First-principles data

Crystal; Case; Method; Remark; Binding energy (positive if bound) relative to 2 free H atoms (charge +3 before and after) [eV]; Binding energy (positive if bound) relative to 2 free H atoms (Fermi level at the VBM of Al0.25Ga0.75N) [eV]
an N vacancy with added 2 H near the interface of Si3N4 on the polar faces of Al0.25Ga0.75N; 1.2 Å into the amorphous Si3N4 from interface 1, the metal face, (0001), of Al0.25Ga0.75N against Si3N4; HISS; "one site in one model; the defect moves or rebonds away from this site; not checked against measurements"; 6.50; 6.50